DFT results

We ran RPBE on NH₃ on the bare RuO₂(110) surface (molecularly adsorbed at 0.85 per nm²) (remark: the slab's magnetism is unchecked) and found that its shortest bond length between an N atom of the adsorbate and an Ru atom of the surface is 2.19 Å. When CH₃NH₂* on Ru(101̄1) is calculated with rev-vdW-DF2, the closest N(ads)–Ru(surf) contact is 2.19 Å, the C–H bond length in the adsorbate is 1.10 Å, the C–N bond length in the adsorbate is 1.48 Å and the N–H bond length in the adsorbate is 1.03 Å. When NMe3 adsorbed on bare RuAl(110) (molecularly adsorbed at 1.00 per nm²) is calculated with rev-vdW-DF2, the shortest bond length between an N atom of the adsorbate and an Ru atom of the surface is 2.35 Å. When HMe-amd adsorbed on Ru/Si-terminated CsCl-type RuSi(110) (HMe-amd: N,N'-dimethylacetamidine) is calculated with rev-vdW-DF2, the closest N(ads)–Ru(surf) contact is 2.21 Å, the largest C-N bond length inside the adsorbate is 1.47 Å and the carbon–carbon bond length in the adsorbate is 1.51 Å.